First-principles data

baddeleyite-type HfO2, Tc substitutional on Hf, Q = -1, S = 1, ~C1 by HSE06 hybrid DFT -> sum of Hf atomic spin populations 0.02 electrons, sum of O atomic spin populations 0.28 electrons, sum of Tc atomic spin populations 1.70 electrons
ordered Hf0.5Zr0.5O2 (space group Pc, #7), Ta substitutional on Hf complexed with a N substitutional on O, spin-1/2 center of approximate C1 symmetry in the +1 charge state, on the O site bonded to 2 Hf and 1 Zr (mean bond length 2.11 Å), polar o-phase, Hf and Zr ordered on alternate (001) planes by PBEsol on HSE06 geometries (remark: this charge is never the stable one) -> sum of Hf atomic spin populations 0.00 electrons, sum of N atomic spin populations 0.73 electrons, sum of O atomic spin populations 0.28 electrons, sum of Ta atomic spin populations -0.01 electrons, sum of Zr atomic spin populations -0.01 electrons